DFT results

| Crystal | Space group | Method | Remark | Net moment [μB per atom] |
|---|---|---|---|---|
| triclinic ZnHf3V8O24 | P-1 | hybrid DFT (HSE06) | the magnetic order is undecided | 0.17 |
| orthorhombic Na2Bi | Immm | r2SCAN+rVV10 | - | 0.00 |
| CeHfO4 | Fd-3m | DFT (r2SCAN) | - | 0.00 |
| monoclinic Y5ThO9 | C2/m | DFT (r2SCAN) | - | 0.00 |
| ScMg2Ni | Pmmm | DFT (r2SCAN) | - | 0.00 |
| trigonal Mg2Al2S5 | P-3m1 | hybrid DFT (HSE06) | - | 0.00 |
| Sr2ScInO4F2 | P21/c | DFT (r2SCAN) | - | 0.00 |
| monoclinic CsNb4O10 | C2/m | DFT (r2SCAN) | - | 0.00 |
| monoclinic Gd8MnTa7O32 | C2 | DFT (r2SCAN) | the magnetic order is undecided | 0.04 |
| orthorhombic CsHfZrTi4GaSi9Te2 | Pmm2 | r2SCAN+rVV10 | - | 0.00 |
| SnSbTe3 | P21/m | r2SCAN+rVV10 | - | 0.00 |
| orthorhombic zinc molybdate (ZnMoO4) | Cmcm | DFT (r2SCAN) | - | 0.00 |
| ikunolite (Bi4S3) | R-3m | r2SCAN+D4 | - | 0.00 |
| trigonal magnesium hydroxybromide (Mg(OH)Br) | P3m1 | DFT (r2SCAN) | - | 0.00 |
| RbPSeS2 | Immm | r2SCAN+rVV10 | - | 0.00 |
| hexagonal Hf4Tl2GaN2 | P-6m2 | DFT (r2SCAN) | - | 0.00 |
| orthorhombic W2Re2AlSi7 | Imm2 | DFT (r2SCAN) | - | 0.00 |
| monoclinic Ag2HgGeTe3Se | Cm | r2SCAN+rVV10 | - | 0.00 |
| Sc11Hg4B20 | P-6m2 | DFT (r2SCAN) | - | 0.00 |
| rhombohedral PbZn6Pd7F42 | R-3 | r2SCAN0 | the magnetic order is undecided | 0.04 |
| rhombohedral Ba4CoTa2NbO12 | R-3m | DFT (r2SCAN) | the magnetic order is undecided | 0.00 |
| tetragonal MnTiO4 | P-421m | r2SCAN+U | - | 0.00 |
| cubic Ir13Ga12Si16 | Pm-3m | DFT (r2SCAN) | - | 0.00 |
| barium tungstate-II | - | DFT (r2SCAN) | - | 0.00 |